Al (space group Fm-3m, no. 225), Cu_Al-N_i pair, 3.38 Å pair in a 108-site cell, 2 host atoms common to both first shells, N–Al coordination number 4 by DFT (r2SCAN) -> minimum N-Al distance 1.85 Å
wurtzite AlN with Ca on 8.33% of the cation sites and Ti on 8.33% of the cation sites, stress-free, one quasi-random Al40Ca4Ti4N48 cell, single domain by DFT (r2SCAN) (remark: not checked against measurements) -> elastic stiffness constant C11 337 GPa, elastic stiffness constant C12 137 GPa, elastic stiffness constant C13 115 GPa, elastic stiffness constant C33 298 GPa, elastic stiffness constant C44 103 GPa
sulfur substituting for silicon at the (211) twin boundary in C11b MoSi2, on a Si site at a distance of 1.2 Å from the grain boundary plane, 1 solute atom per 0.85 nm² of boundary by DFT (r2SCAN) (remark: not checked against measurements) -> E_seg relative to a substitutional site in bulk MoSi2 (negative if bound) -1.20 eV
amorphous indium gallium oxide with an atomic In:Ga ratio of 3:1, O atom (bonded to 1 In and 2 Ga; 3.44 Å from the defect) at an O vacancy holding one H (charge +1; as H on metal; the missing O was bonded to 1 In and 2 Ga; nearest metals Ga at 1.8 Å, Ga at 2.2 Å, In at 2.3 Å, In at 3.2 Å and Ga at 3.2 Å) by DFT (r2SCAN) (remark: such values missed their lab check; a learned potential made the glass) -> ¹⁷O NMR quadrupolar coupling parameter C_Q 6.15 MHz, EFG asymmetry parameter η 0.21
free-standing ZrO2 slab (parent phase: polar orthorhombic Pca21, orientation: (100), cation layers: 6), clean (1×2) slab, [001] polar axis by r2SCAN+rVV10 (remark: not checked against measurements) -> surface energy σ (mean of both faces) 1.76 J/m2, E − E(bulk monoclinic P21/c) 507.5 meV per cation, energy of the parent bulk crystal relative to the bulk monoclinic (P21/c) phase 34.8 meV per cation, absolute vacuum-level difference between the two surfaces 0.00 eV
single Ru adatom on the Cu_0.75Mn_0.25 top layer of Cu(100) by r2SCAN+rVV10 (remark: not checked against measurements; functionals disagree on its spin; the added element's arrangement is assumed) -> Ea for hopping along the fast-diffusion direction 0.609 eV, adatom–substrate atom exchange barrier 1.042 eV
wurtzite GaN (space group P63mc), Ca on Ga's site next to interstitial H, charge 0, Cs symmetry, local vibrational mode: the highest of 4, mainly a stretch of N-H by DFT (r2SCAN) -> fractional contribution of the defect's hydrogen atom to the kinetic energy of the mode 0.94, modal KE fraction (N neighbour, 1.02 Å from defect H) 0.06, angle between the c axis and the displacement of the defect H atom 71 degrees
layer of atomic O on the Si-terminated CoSi2(111) surface, oxygen coverage 10.1 nm⁻² by rev-vdW-DF2 (remark: this method missed its lab check on pure metals; the thin clean slab is slightly more stable with its upper planes slid; the layer reconstructs the surface, and other reconstructions may be lower; metastable, as a structure with a displaced host atom lies lower) -> mean adsorption energy per O atom (O taken from gaseous H2O minus H2, negative if exothermic) -0.67 eV